{"formula": "AlScY", "sg": "Cmcm", "xc": "DFT-r2SCAN", "total magnetic moment per atom [μB per atom]": 0.0}
{"formula": "Hf4CdC3", "sg": "P63/mmc", "xc": "DFT-r2SCAN", "total magnetic moment per atom [μB per atom]": 0.0}
{"formula": "K3S3Si", "sg": "C2/m", "xc": "DFT-r2SCAN", "total magnetic moment per atom [μB per atom]": 0.0}
{"formula": "InTe", "sg": "I4/mcm", "xc": "HSEsol", "total magnetic moment per atom [μB per atom]": 0.0}
{"formula": "Ca2GeO4", "sg": "Fd-3m", "xc": "r2SCAN+rVV10", "total magnetic moment per atom [μB per atom]": 0.0}
{"formula": "Bi2O19Ta6", "sg": "P6_3/mcm", "xc": "DFT-r2SCAN", "total magnetic moment per atom [μB per atom]": 0.0}
{"formula": "Ga11Nb18V", "sg": "C2", "xc": "DFT-r2SCAN", "total magnetic moment per atom [μB per atom]": 0.0}
{"formula": "AlTi2Zn", "sg": "P4/mmm", "xc": "DFT-r2SCAN", "remark": "the magnetic order is undecided", "total magnetic moment per atom [μB per atom]": 0.5}
{"formula": "GaLiPo2", "sg": "I-42d", "xc": "r2SCAN+rVV10", "total magnetic moment per atom [μB per atom]": 0.0}
{"formula": "Al3Hf4", "sg": "P6/mmm", "xc": "DFT-r2SCAN", "total magnetic moment per atom [μB per atom]": 0.0}
{"formula": "B2O6PbSn", "sg": "R-3", "xc": "DFT-HSE06", "total magnetic moment per atom [μB per atom]": 0.0}
{"formula": "CN4Th2", "sg": "P-3m1", "xc": "DFT-r2SCAN", "total magnetic moment per atom [μB per atom]": 0.0}
{"formula": "Rb2SiTe5", "sg": "I4/mcm", "xc": "DFT-r2SCAN", "total magnetic moment per atom [μB per atom]": 0.0}
{"formula": "CsCuO2", "sg": "Cmcm", "xc": "DFT-HSE06", "total magnetic moment per atom [μB per atom]": 0.0}
{"formula": "CaCr2Mg28O32Zn", "sg": "Fmmm", "xc": "DFT-HSE06", "remark": "the magnetic order is undecided", "total magnetic moment per atom [μB per atom]": 0.0}
{"formula": "Ac4PbSe3", "sg": "I4/mmm", "xc": "r2SCAN+rVV10", "total magnetic moment per atom [μB per atom]": 0.0}